First-principles data

## ZrSiO4 (I41/amd), Al on Si's site, charge -1, atom: O with 1 Al at 1.73 Å and 2 Zr at 2.04 to 2.20 Å, 1.7 Å from the defect
PBEsol ΔSCF on r2SCAN geometries results
remark: such values missed their lab check
core-level O 1s binding-energy shift (relative to the perfect crystal): -1.09 eV

## ZnGaInO4 (P2/m, no. 10), substitutional Hf impurity at the Ga site, Ga and Zn ordered in rows, charge +1, atom: O with 1 Ga at 1.90 Å, 1 Hf at 1.99 Å and 2 Zn at 2.01 to 2.44 Å, 2.0 Å from the defect
PBEsol ΔSCF on r2SCAN geometries results
remark: such values missed their lab check
core-level O 1s binding-energy shift (relative to the same site in the perfect crystal): 0.50 eV
core-level O 1s binding-energy shift (relative to the mean over O's sites in the perfect crystal): 0.76 eV

## amorphous In-Ga-Zn oxide (In:Ga:Zn = 2:1:2), O atom (of a hydroxyl; neighbours In at 2.16 Å (which has 6 O), In at 2.31 Å (6 O); H at 0.969 Å; 0.97 Å from the defect) at interstitial H (charge +1; as a hydroxyl; nearest metals In at 2.6 Å, In at 2.7 Å, Zn at 2.7 Å, Zn at 2.8 Å and Zn at 3.0 Å)
HSE06 ΔSCF on r2SCAN geometries results
remark: a learned potential made the glass; without the cell's charged background, about 0.2 eV higher per unit of positive charge
core-level O 1s binding-energy shift (relative to its element's mean in the defect-free film): 1.32 eV

## hydroxyl-terminated α-Al2O3(0001) at a bridging OH coverage of 15.3 nm⁻², O atom (in AlClHO; bonded to H and Al; accepting an H bond from O) of the adsorbed product of the step O-AlCl2* + H2O → O-AlCl(OH)* + HCl (earlier: AlCl3 monomer binds at O-H and loses Cl as HCl), 0.73 nm⁻² coverage
r2SCAN ΔSCF on r2SCAN+rVV10 geometries results
remark: not checked against measurements; the product may have lower forms
core-level O 1s binding-energy shift (relative to O bonded to 2 H in gaseous H2O): -4.65 eV
initial-state part of the O 1s shift (relative to O bonded to 2 H in gaseous H2O): -2.24 eV
final-state (screening) part of the O 1s shift (relative to O bonded to 2 H in gaseous H2O): -2.41 eV